Computed values

| Crystal | System | Theory | Shortest bond from adsorbate Si to surface Si [Å] | Shortest bond from adsorbate Si to surface Mo [Å] | Shortest bond from adsorbate H to surface Mo [Å] | Longest Si-H bond length within the adsorbate [Å] | Si-Si bond length within the adsorbate [Å] |
|---|---|---|---|---|---|---|---|
| SiH3SiH2SiH2 on Si-terminated Mo3Si(110) with 7.4 Br atoms per nm² preadsorbed | 1.35 nm² cell | rev-vdW-DF2 | 2.32 | 2.86 | 1.93 | 1.62 | 2.35 |